Simulation summary

1. tungsten tetraboride (P63/mmc), v_W (q = 0) center, 40-atom cell, W-rich: DFT (r2SCAN) defect formation enthalpy ΔHf 6.00 eV
2. Hf3S2Se3Te (Cm): N12 theoretical energy separation between the highest filled and lowest empty states 0.117 eV
3. CHf2Zn (R-3m), v_C (q = 0) center, 28-atom cell, from the pure elements: PET-OMat-S (machine-learned potential) defect formation enthalpy ΔHf 2.99 eV
4. Be2ZnHgS4 (Pm): DFT (r2SCAN) theoretical bandgap energy 2.03 eV
5. BiO6Ru2 (P-31m): mBEEF (remark: doubtful: it includes the strain energy of another functional's geometry) enthalpy of formation -1.14 eV/atom
6. Mg8SSe5Sn2Te4 (Pm): DFT (PBEsol) hole effective mass (harmonic mean over directions) 0.549 m_0, median optical excitation energy 3.715 eV, E_mix (ref. Mg4SnS3Te2 and Mg4SnSe3Te2, both R3m) 1.265 meV/atom
7. Al3Ca3NbO14Si2 (P321), Co_Al center, 1 in 6: DD-RSH-CAM theoretical largest spacing between adjacent energy levels near the Fermi level 7.332 eV, theoretical energy separation between the highest filled and lowest empty states 7.332 eV, net magnetic moment of the simulation cell (spin only) 4 Bohr magnetons, highest spin magnetic moment among all atomic sites 3.390 Bohr magnetons
8. Nb5Ta2 (C2/m): hybrid DFT (HSE06) electronic DOS in a window of about ±0.4 eV centered on the Fermi energy 1.095 states/eV per atom
9. CCuNiY2 (P4/mmm), v_Cu (q = 0) center, 30-atom cell: DFT (r2SCAN) average outward displacement of the defect's nearest neighbors 0.021 Å, largest atomic shift in the host crystal 0.023 Å
10. BClN2Zr (I-4m2): DFT (r2SCAN) theoretical Eg (direct) 3.200 eV
11. Co4NiPt3 (Immm), (010) facet, 7.5 Å film: hybrid DFT (HSE06) (remark: doubtful: it includes the strain energy of another functional's geometry) surface energy σ 1.66 J/m²
12. Sn2S3Se (Cm), sheet, 2 layers: r2SCAN+D3(BJ) (remark: doubtful) electron affinity (EA) 5.40 eV